First-principles data

When NaGaO₂ [R-3m, #166] is calculated with r2SCAN, the high-frequency dielectric constant ε∞ (r2SCAN) is 3.30.